According to RPBE//rev-vdW-DF2, CCCCC* dissociation into CCC* and C2* on Ru(0001) (remark: the barrier may be too low, as DFT didn't follow the whole path) has an activation barrier from the adsorbed reactant of 1.20 eV.
According to optB88-vdW//rev-vdW-DF2, the reaction COH* → OH* + C* on Ni/Si-terminated NiSi(010) (axes b < a < c) (remark: the same calculation in rev-vdW-DF2 missed its lab check) has an activation barrier from the adsorbed reactant of 0.49 eV.